Task: estimate the r2SCAN+rVV10 result for an unsupported 5-cation-layer ZrO₂ (-111) slab cleaved from the monoclinic P21/c phase (bare surfaces) (remark: not checked against measurements; the k-mesh can miss a band edge).
Answer: electron affinity (from the bulk band edge, mean of both faces) 3.01 eV